First-principles data

We ran HSE03 on lithia (Li2O) (Pn-3m, cubic) and found that its calculated smallest direct gap is 4.669 eV.